First-principles data

HSE12s gives Ni2Fe3Mn(110) surface (space group P4mm) (6.0-Å-thick slab) a calculated electronic band gap of 0.0 eV. HISS predicts that a neutral vacancy on the Ba sublattice (V(Ba)) in In2YBa (space group P4/mmm) (calculated in a cell of 32 atoms) has an average DOS within approximately ±0.4 eV of the Fermi level of 0.503 states/eV per atom. PBEsol predicts that LaNa2KI6 (space group R3) has a bulk modulus of 12 GPa. r2SCAN+rVV10 predicts that a neutral Al vacancy (next to 2 Al) in Ca5Al4 (space group C2/m) (36-atom cell) has an average DOS within approximately ±0.4 eV of the Fermi level of 0.632 states/eV per atom. HSE06 predicts that GaMn2W(110) surface (space group Fm-3m) (6.2-Å-thick slab) (remark: doubtful: it includes the strain energy of another functional's geometry) has an E_surf of 0.4 J/m^2. r2SCAN predicts that Ga2PtSrSi (space group Fmm2) has a cell volume per atom of 20 Å³ per atom. r2SCAN predicts that Ga-site In (In(Ga)) (9-fold site) in Ga6NiCa (space group P4/mmm) (substitution level 1/24) has an average DOS within approximately ±0.4 eV of the Fermi level of 0.262 states/eV per atom. WC predicts that LaRu2Ga3 (space group P6/mmm) has an average DOS within approximately ±0.4 eV of the Fermi level of 0.802 states/eV per atom. r2SCAN+SOC gives a neutral vacancy on the Au sublattice (V(Au)) in AuPd2La5 (space group I4/mcm) (calculated in a cell of 32 atoms) an average DOS within approximately ±0.4 eV of the Fermi level of 1.073 states/eV per atom. PBEsol predicts that Zn substituting for Al (next to 6 Al, 2 Cu, 1 Mo and 3 W) in W3MoCu2Al10 (space group P4/mmm) (1 in 20) has a substitutional energy of 0.6 eV. PBEsol predicts that Pb substituting for Sn (site 1 of 2) in In5Sn3 (space group P4/mmm) (16.7% Pb) has an average DOS within approximately ±0.4 eV of the Fermi level of 0.479 states/eV per atom. PBEsol gives a (100) surface slab of Pt2MnZr (thickness ≈ 8 Å, Fe substituted for the outermost Mn) a workfunction of 4.3 eV. PBEsol predicts that the (11-20) surface of Ti2GaC MAX phase (space group P63/mmc) (4.6 Å film) has an average DOS within approximately ±0.2 eV of the Fermi level of 0.759 states/eV per atom. LDA gives a neutral vacancy on the Cd sublattice (V(Cd)) (next to 4 Te) in Hg2Cd2STe3 (space group P3m1) (supercell size: 32 atoms, reference: pure elements) (remark: doubtful: it includes the strain energy of another functional's geometry) an energy of formation of 2.3 eV. r2SCAN+rVV10+SOC predicts that WYN3(001) surface (space group Cmcm) (12.0-Å-thick slab) (remark: doubtful: it includes the strain energy of another functional's geometry) has an E_surf of 1.5 J/m^2. PBEsol predicts that Sn2Pd2Ba(100) surface (space group P4/nmm) (7.1-Å-thick slab) has an E_surf of 0.9 J/m^2. r2SCAN+SOC predicts that Cd-site Tl (Tl(Cd)) in HgCd2O3 (space group R-3m) (substitution level 1/8) (remark: doubtful: it includes the strain energy of another functional's geometry) has a substitutional energy of 1.4 eV. PET-OMAD-S (machine-learned potential) gives Bi-site Pb (Pb(Bi)) in Rh3GeBi2 (space group Cm) (substitution level 1/12) a substitutional energy of 0.2 eV. optB86b-vdW gives a neutral Pt-on-Ta antisite in TaPtAl (space group F-43m) (24-atom cell, from the pure elements) (remark: doubtful: it includes the strain energy of another functional's geometry) an energy of formation of 2.3 eV. r2SCAN+rVV10 gives neutral antisite Se on the Mo sublattice (Se(Mo)) in ordered W0.5Mo0.5Se2 (space group R3m) (supercell size: 24 atoms, reference: pure elements) an energy of formation of 5.5 eV. r2SCAN gives neutral antisite Rh on the vanadium sublattice (Rh(V)) (next to 8 V) in RhV8 (space group I4/mmm) (calculated in a cell of 27 atoms) an average DOS within approximately ±0.4 eV of the Fermi level of 0.956 states/eV per atom. SevenNet-0 (machine-learned potential) gives TbLiSe2(11-20) surface (space group R-3m) (8.1-Å-thick slab) an E_surf of 0.7 J/m^2. HSE06 predicts that a neutral Ge-on-Zn antisite in Rh2ZnGe (space group Fm-3m) (32-atom cell) has an average DOS within approximately ±0.4 eV of the Fermi level of 0.404 states/eV per atom. rVV10 predicts that a sheet of Ag2BrCl3 (space group Pm) (1 layer) (remark: doubtful) has a workfunction of 7.0 eV. HSE12 predicts that Ga4Sc3Ge2(10-10) surface (space group P-62m) (11.9-Å-thick slab) has an average DOS within approximately ±0.2 eV of the Fermi level of 0.361 states/eV per atom. PET-MAD-S 1.6 (machine-learned potential) predicts that a neutral vacancy on the Te sublattice (V(Te)) (site 1 of 5) in ordered Mg0.8Cd0.2Te (space group R3m) (supercell size: 30 atoms, reference: pure elements) has an energy of formation of 3.8 eV. PBEsol gives SnHfSc (space group P4/nmm) a calculated electronic band gap of 0.0 eV. r2SCAN gives In-site Zn (Zn(In)) in InCuPdRh (space group F-43m) (25% Zn doping) (remark: doubtful) an average DOS within approximately ±0.4 eV of the Fermi level of 0.496 states/eV per atom. PET-MAD-S 1.6 (machine-learned potential) gives the (10-10) surface of Y3PtPd2Sn3 (space group P-62m) (6.4 Å film) an E_surf of 1.3 J/m^2. r2SCAN predicts that V2Ti3ZrC6(100) surface (space group C2/m) (13.7-Å-thick slab) has a mean nearest-neighbour distance of 2.053 Å, a vertical distance between the film's topmost and bottommost nuclei of 12.62 Å and a shortest interatomic distance of 1.894 Å. PBEsol gives Ru5Zr4Sc(110) surface (space group P4/mmm) (9.1-Å-thick slab) an average DOS within approximately ±0.2 eV of the Fermi level of 0.881 states/eV per atom. r2SCAN gives In-site Ti (Ti(In)) in BiInO3 (bismuth indate) (space group Pnma) (substitution level 1/8) a calculated occupied-unoccupied gap of 0.777 eV.